DFT results

DFT (PBEsol) predicts that an isolated Cu adatom on Rh(111) under 3% biaxial compressive strain has a closest Rh separation at the diffusion saddle point (lowest-barrier hop) of 2.40 Å, an adatom height at the transition state of the easiest hop, relative to the clean surface's outermost atom of 1.97 Å, an atoms-in-molecules (AIM) charge at the saddle point of the minimum-barrier hop of 0.20 e and a Hirshfeld spin moment (absolute value) of the diffusing adatom at the top of the lowest hopping barrier of 0.00 μB.